surface reaction Al(CH₃)F₂_ads → AlF₂_ads + CH₃_ads over Mo(110) | r2SCAN+rVV10//rev-vdW-DF2 (remark: the same calculation in rev-vdW-DF2 missed its lab check; no saddle, as the path falls straight to the products) | activation energy along the proposed path, from the adsorbed reactant 0.16 eV
surface dissociation step CH₂CH* + * → C₂H₂* + H* on Si/Ti-terminated Ti₅Si₃(0001) | optB88-vdW//rev-vdW-DF2 (remark: the same calculation in rev-vdW-DF2 missed its lab check; the program warned about an electronic state; no saddle, as the path falls straight to the products) | activation energy along the proposed path, from the adsorbed reactant 0.00 eV
surface reaction CpAl(CH₃CH(CH₂)CH₃)2(ads) → Al(CH₃CH(CH₂)CH₃)2(ads) + Cp(ads) on Al/Rh-terminated RhAl(110) | rev-vdW-DF2 (remark: this method missed its lab check; an adsorbate's ring lies on the surface, and has nearly left its metal; no saddle was found on the path) | activation energy along the proposed path, from the adsorbed reactant 0.00 eV
reaction AlH(EtCp)* → Al(EtCp)* + H* on Al/Ru-terminated RuAl(110) | r2SCAN+rVV10//rev-vdW-DF2 (remark: the same calculation in rev-vdW-DF2 missed its lab check; an adsorbate's ring lies on the surface, and has nearly left its metal; no saddle, as the path falls straight to the products; the slab's lower magnetic state isn't used; the top lies below the separated reactants or products) | activation energy along the proposed path, from the adsorbed reactant -0.13 eV
reaction Ru(C6H6)(chd)* → Ru(chd)* + C6H6* on Ru(10-15), chd: 1,3-cyclohexadiene | RPBE//rev-vdW-DF2 (remark: an adsorbate's ring lies on the surface, and has nearly left its metal; no saddle, as the path falls straight to the products; the top lies below the separated reactants or products) | activation energy along the proposed path, from the adsorbed reactant -0.06 eV
reaction AlH(hfac)* → Al(hfac)* + H* on Ir(111), hfac: hexafluoroacetylacetonate | rev-vdW-DF2 (remark: this method missed its lab check; a bond is so stretched that an adsorbate may be little more than its pieces; no saddle was found on the path) | activation energy along the proposed path, from the adsorbed reactant 0.11 eV
Si₂H₆* → SiH₃SiH₂* + H* on the Si-terminated NbSi₂(10-12) surface with 7.8 CH₃O/nm² preadsorbed, 1.53 nm² cell | rev-vdW-DF2 (remark: this method missed its lab check on clean surfaces' barriers; the surface itself rearranges; an adsorbed state may be short-lived; it may split as it lands; the barrier may be far too high, as the top wasn't joined to the reactant; no saddle, as the path falls straight to the products) | activation energy along the proposed path, from the adsorbed reactant 1.14 eV
dissociation of adsorbed MoO₂I₂ into adsorbed MoOI₂ and O on Mo/Si-terminated tetragonal MoSi₂(110) | rev-vdW-DF2 (remark: this method missed its lab check; it probably has a faster way to split; no saddle, as the path falls straight to the products) | activation energy along the proposed path, from the adsorbed reactant 0.15 eV | E_max(proposed path) − E(gas-phase reactant) -4.32 eV
the reaction SiHCl2* → SiHCl* + Cl* on Si/Ti-terminated C54-TiSi2(131) (axes a < b < c) | rev-vdW-DF2 (remark: this method missed its lab check; no saddle, as the path falls straight to the products; the top lies below the separated reactants or products) | activation energy along the proposed path, from the adsorbed reactant -0.05 eV